compound	symmetry	case	functional	result
orthorhombic Li3BrI2	Imm2	-	PET-MAD-S 1.6 (machine-learned potential)	Hill shear modulus 5.91 GPa; Hill-averaged Young's modulus 15.92 GPa; polycrystalline Poisson's ratio ν (Hill average) 0.347; longitudinal wave velocity of the polycrystalline aggregate 2.772 km/s; polycrystalline shear wave velocity 1.341 km/s; θD from elastic constants 144.6 K
AsSe2	-	two-dimensional crystal	LDA	E_vac − E_CBM 4.41 eV
Sr2SiO4	P21/m	(010) surface, 14.2 Å film	PBEsol	surface energy per unit area 0.65 J/m2
K2PbSn2Se4	C2/m	(010) surface, 4.2 Å film	r2SCAN+rVV10	calculated direct gap Eg,dir 1.336 eV